Simulation summary

Crystal; Symmetry; Theory; Result
Ge1 Ru4 Si3; R3; HSE06; "ρ_calc 8.857 g/cm³; average nearest-neighbor distance 2.380 Å; Si–neighbour distance averaged over the 13 closest atoms 2.718 Å; Ge–neighbour distance averaged over the 13 closest atoms 2.730 Å"
hafnium titanium chromium nitride Hf3TiCrN4; Cm; r2SCAN; "ρ_calc 10.85 g/cm³; average nearest-neighbor distance 2.118 Å; a-axis lattice constant 9.670 Å; lattice parameter b 4.472 Å; unit-cell edge length c 6.828 Å; lattice angle β of the conventional cell 134.2 degrees"
platinum nickel palladium germanide Pt4Ni3PdGe4; I-42m; r2SCAN; "ρ_calc 13.29 g/cm³; average nearest-neighbor distance 2.398 Å; a-axis lattice constant 5.212 Å; unit-cell edge length c 12.45 Å; Ni–neighbour distance averaged over the 12 closest atoms 2.633 Å; Pd–neighbour distance averaged over the 12 closest atoms 2.664 Å"
Be8HfZr3; Fmmm; r2SCAN; "ρ_calc 5.375 g/cm³; average nearest-neighbor distance 2.364 Å; a-axis lattice constant 6.459 Å; lattice parameter b 7.612 Å; unit-cell edge length c 13.18 Å; Hf–neighbour distance averaged over the 12 closest atoms 2.717 Å"
Nb-V-Cr compound NbV2Cr21; C2/m; r2SCAN; "ρ_calc 7.589 g/cm³; average nearest-neighbor distance 2.446 Å; a-axis lattice constant 12.80 Å; lattice parameter b 5.724 Å; unit-cell edge length c 8.102 Å; lattice angle β of the conventional cell 108.5 degrees"
tantalum cadmium bromide Ta2CdBr6; C2/m; r2SCAN+D3(BJ); "ρ_calc 6.885 g/cm³; average nearest-neighbor distance 2.699 Å; a-axis lattice constant 15.13 Å; lattice parameter b 3.534 Å; unit-cell edge length c 9.006 Å; lattice angle β of the conventional cell 107.2 degrees"
Ge4 La4 N4 Pd3 Pt1; I-42m; PBEsol; "ρ_calc 8.581 g/cm³; average nearest-neighbor distance 2.145 Å; a-axis lattice constant 5.571 Å; unit-cell edge length c 17.66 Å; Pd–neighbour distance averaged over the 8 closest atoms 2.625 Å; Pt–neighbour distance averaged over the 8 closest atoms 2.630 Å"
As1 Mg1 Ni5 P1; C2/c; r2SCAN; "ρ_calc 6.962 g/cm³; average nearest-neighbor distance 2.271 Å; a-axis lattice constant 7.402 Å; lattice parameter b 8.904 Å; unit-cell edge length c 6.984 Å; lattice angle β of the conventional cell 118.6 degrees"